Q: What does DFT (r2SCAN) give for an N dangling bond plus added H (two Si back-bonds) near the Si3N4/Al0.25Ga0.75N polar-face interfaces (amorphous Si3N4 on Al0.25Ga0.75N(0001) (metal polarity), interface 1, 5.3 Å into the Si3N4) (remark: one site in one model; a lower structure may be missing; the defect moves or rebonds away from this site; not checked against measurements)?
A: The binding energy (positive if bound) relative to interstitial H 5.7 Å into the amorphous Si3N4 (Fermi level at the CBM of Al0.25Ga0.75N) is 0.06 eV.